Computed values

## tetragonal La$_5$RuTe$_4$(001) surface [#87], 6.4-Å-thick slab
r2SCAN meta-GGA results
density of states within about 0.2 eV of the Fermi level: 0.810 states/eV per atom

## trigonal ordered Ba$_{0.5}$Ca$_{0.5}$CuSi(11$\bar{2}$0) surface [#164], 6.1-Å-thick slab
DFT-LDA results
density of states within about 0.2 eV of the Fermi level: 0.782 states/eV per atom

## tetragonal Y$_2$AuSi$_2$(100) surface [#127], 10.2-Å-thick slab
DFT-LDA results
density of states within about 0.2 eV of the Fermi level: 0.564 states/eV per atom

## tetragonal Ni$_2$MnGa [#139]
PBEsol+SOC results
density of states within about 0.2 eV of the Fermi level: 0.476 states/eV per atom
largest spin moment on one atom: 3.205 μB
largest orbital moment on one atom, in size: 0.030 μB
experiment: Ni2MnGa (tetragonal martensite): ordered moment 2.83 μB (for Mn, extrapolated to 0 K by fit, polarised neutron scattering)

## monoclinic Pd$_4$Cu$_3$Sn$_2$ [#12]
r²SCAN+SOC results
density of states within about 0.2 eV of the Fermi level: 0.280 states/eV per atom

## tetragonal MgLa$_3$Y$_2$(110) surface [#123], 10.3-Å-thick slab
r2SCAN meta-GGA results
density of states within about 0.2 eV of the Fermi level: 1.449 states/eV per atom

## orthorhombic BiCoO$_3$(100) surface [#62], 10.9-Å-thick slab
DFT-LDA results
density of states within about 0.2 eV of the Fermi level: 0.499 states/eV per atom

## trigonal Ag$_5$Cu$_4$(10$\bar{1}$0) surface [#157], 8.3-Å-thick slab
HSE06 hybrid DFT results
remark: doubtful
density of states within about 0.2 eV of the Fermi level: 0.207 states/eV per atom

## tetragonal Sc$_4$TiIr$_5$(110) surface [#123], 6.5-Å-thick slab
HSEsol results
density of states within about 0.2 eV of the Fermi level: 0.399 states/eV per atom

## Rh4Pt5 [I4/mmm]
TASK results
density of states within about 0.2 eV of the Fermi level: 1.728 states/eV per atom

## D019 TiCo3 [P63/mmc], (10-10) surface, 8.7 Å film
BEEF-vdW results
remark: doubtful
density of states within about 0.2 eV of the Fermi level: 1.310 states/eV per atom
spin polarisation near the Fermi level: -61.27 %
largest spin moment on one atom: 1.518 μB

## tetragonal LaFeCN(100) surface [#129], 7.2-Å-thick slab
MS1 results
density of states within about 0.2 eV of the Fermi level: 0.462 states/eV per atom